Simulation summary

bare amorphous HfO2, reaction [C4H9S]* + Hf(NMe2)4 → NMe2* + [C4H9S]Hf(NMe2)3 (Hf(NMe2)4 = tetrakis(dimethylamido)hafnium) at a full inhibitor layer of butanethiol (bound by BuSH → C4H9S* + H*; 0.8 per nm²), 1.19 nm² cell by r²SCAN+rVV10 (remark: not checked against measurements; one patch of a glass that a learned potential made) => reaction energy including product desorption, relative to the separated reactants 0.17 eV
α-cristobalite SiO2(101) with 4.9 single silanols per nm², tetrakis(ethylmethylamido)hafnium adsorbed, 1.63 nm² cell by r²SCAN+rVV10 => d$_{min}$(N_molecule–H_surface) 1.64 Å, total Bader charge of the adsorbed molecule 0.16 e
clean (100)-oriented TiN surface, reaction [CH3S]* + MoO2Cl2 → Cl* + [CH3S]MoO2Cl at a full inhibitor layer of methanethiol (bound by MeSH → CH3S* + ½ H2; 6.2 per nm²), in-plane cell area 1.78 nm² by rev-vdW-DF2//r²SCAN+rVV10 (remark: not checked against measurements; other bonds change too) => ΔE$_r$ for forming the adsorbed products from the non-interacting reactants -0.33 eV, reaction energy including product desorption, relative to the separated reactants 0.23 eV
Ru(0001), with a quarter layer of O in hcp hollows (2×2), (cyclopentadienyl)tris(dimethylamido)hafnium adsorbed, 1.01 nm² cell by transition-state theory on r²SCAN+rVV10 (remark: not checked against measurements; crowded by its periodic images; the adsorbed molecule has a nearly broken bond) => Arrhenius activation energy of molecular desorption at 250 °C 2.40 eV, log10(A$_{des}$ / s⁻¹) for molecular desorption at 250 °C 23.8, log10 of the molecular desorption rate constant in s⁻¹ at 150 °C -4.8, log10 of the molecular desorption rate constant in s⁻¹ at 250 °C 0.7, log10 of the molecular desorption rate constant in s⁻¹ at 350 °C 4.4, log10 of the molecular desorption rate constant in s⁻¹ at 450 °C 7.0
bare W(110), reaction WF6 → WF5* + F* at a full inhibitor layer of acetic acid (bound by AcOH → C2H3O2* + ½ H2; 7.4 per nm²), 1.48 nm² cell, gas at 10 Pa by transition-state theory on r²SCAN+rVV10 (remark: not checked against measurements; from a constrained structure, not a true saddle; the adsorbed precursor is ionized, so this holds only at about one per cell; the inhibitors move aside, over an unknown barrier; the product can fall back, so it assumes a further step that takes 1 s; the top may be a constrained point on the way into the layer; with estimated vibrations) => log10 of net reaction events per site per second at 250 °C, disregarding competing reactions -18.5, log10 of net reaction events per site per second at 400 °C, disregarding competing reactions -14.5, log10 of net reaction events per site per second at 550 °C, disregarding competing reactions -13.2
Cu (111), bare, (1,3-cyclohexadiene)(methylcyclopentadienyl)iridium adsorbed, in-plane cell area 0.88 nm² by transition-state theory on rev-vdW-DF2//r²SCAN+rVV10 (remark: this method missed its lab check on desorption) => Arrhenius activation energy of molecular desorption at 250 °C 0.58 eV, log10 of the molecular desorption rate constant in s⁻¹ at 150 °C 10.3, log10 of the molecular desorption rate constant in s⁻¹ at 250 °C 11.7, log10 of the molecular desorption rate constant in s⁻¹ at 350 °C 12.6, log10 of the molecular desorption rate constant in s⁻¹ at 450 °C 13.2